Crystal, Theory, Remark, Result
single W atom adsorbed on the Pt(111) surface at 1/4 ML S coverage, transition-state theory on r2SCAN+rVV10, "not checked against measurements; it has partly or wholly broken a bond of the surface; the program warned about an electronic state; the added element's arrangement is assumed; the prefactor is assumed, and may be tenfold off", rate per path of hopping in the easiest direction (25 °C) 0.0038 s⁻¹; rate per path of hopping in the easiest direction (100 °C) 5.4 s⁻¹; rate per path of hopping in the easiest direction (250 °C) 23000 s⁻¹; rate per path of hopping in the easiest direction (400 °C) 2.6e+06 s⁻¹
isolated Au adatom on Al(111) under 3% biaxial compressive strain, transition-state theory on RPBE with r2SCAN+rVV10's prefactor, "not checked against measurements; only a scale, as the barrier is under 3 kT", rate per path of hopping in the easiest direction (250 °C) 1e+11 s⁻¹; rate per path of hopping in the easiest direction (400 °C) 1.8e+11 s⁻¹
isolated Mn adatom on W(211), transition-state theory on r2SCAN+rVV10 with PBEsol's prefactor, this method missed its lab check on barriers; the slab's magnetism may be an artefact, rate per path of hopping in the easiest direction (25 °C) 990000 s⁻¹; rate per path of hopping in the easiest direction (100 °C) 2.1e+07 s⁻¹; rate per path of hopping in the easiest direction (250 °C) 6.5e+08 s⁻¹; rate per path of hopping in the easiest direction (400 °C) 4.4e+09 s⁻¹
a single Os adatom on graphene, transition-state theory on PBEsol, "the same calculation in r2SCAN+rVV10 missed its lab check on barriers; the prefactor is assumed, and may be tenfold off", rate per path of hopping in the easiest direction (25 °C) 57 s⁻¹; rate per path of hopping in the easiest direction (100 °C) 12000 s⁻¹; rate per path of hopping in the easiest direction (250 °C) 5.6e+06 s⁻¹; rate per path of hopping in the easiest direction (400 °C) 1.8e+08 s⁻¹
isolated Co adatom on Cu(111) with 0.25 ML of Co substituted into the surface layer, transition-state theory on r2SCAN+rVV10 with PBEsol's prefactor, "not checked against measurements; the saddle is unconfirmed; the added element's arrangement is assumed; only a scale, as the barrier is under 3 kT", rate per path of hopping in the easiest direction (400 °C) 1.4e+11 s⁻¹
H adatom on bare TaC(100), transition-state theory on RPBE with r2SCAN+rVV10's prefactor, the same calculation in r2SCAN+rVV10 missed its lab check on barriers, rate per path of hopping in the easiest direction (25 °C) 7.3 s⁻¹; rate per path of hopping in the easiest direction (100 °C) 2100 s⁻¹; rate per path of hopping in the easiest direction (250 °C) 1.3e+06 s⁻¹; rate per path of hopping in the easiest direction (400 °C) 4.7e+07 s⁻¹
isolated Ta adatom on Rh(111) under 3% biaxial compressive strain, transition-state theory on PBEsol, not checked against measurements, rate per path of hopping in the easiest direction (25 °C) 4.3e+06 s⁻¹; rate per path of hopping in the easiest direction (100 °C) 6.1e+07 s⁻¹; rate per path of hopping in the easiest direction (250 °C) 1.3e+09 s⁻¹; rate per path of hopping in the easiest direction (400 °C) 6.8e+09 s⁻¹
lone tungsten adatom on a pseudomorphic Rh monolayer film on Ir(111), transition-state theory on r2SCAN+rVV10, not checked against measurements; the program warned about an electronic state; the added element's arrangement is assumed, rate per path of hopping in the easiest direction (25 °C) 1000 s⁻¹; rate per path of hopping in the easiest direction (100 °C) 79000 s⁻¹; rate per path of hopping in the easiest direction (250 °C) 1.1e+07 s⁻¹; rate per path of hopping in the easiest direction (400 °C) 1.8e+08 s⁻¹
isolated Nb adatom on Zr(0001), transition-state theory on r2SCAN+rVV10 with PBEsol's prefactor, "this method missed its lab check on barriers; the slab's magnetism may be an artefact; only a scale, as the barrier is under 3 kT", rate per path of hopping in the easiest direction (25 °C) 4.3e+11 s⁻¹; rate per path of hopping in the easiest direction (100 °C) 5.3e+11 s⁻¹; rate per path of hopping in the easiest direction (250 °C) 6.6e+11 s⁻¹; rate per path of hopping in the easiest direction (400 °C) 7.5e+11 s⁻¹
isolated Mg adatom on Pd(111), transition-state theory on r2SCAN+rVV10 with PBEsol's prefactor, this method missed its lab check on barriers; the slab's magnetism may be an artefact, rate per path of hopping in the easiest direction (25 °C) 8.7e+10 s⁻¹
Cr adatom on bare TiC(100), transition-state theory on rev-vdW-DF2 with r2SCAN+rVV10's prefactor, "the same calculation in r2SCAN+rVV10 missed its lab check on barriers; only a scale, as the barrier is under 3 kT", rate per path of hopping in the easiest direction (400 °C) 5.6e+10 s⁻¹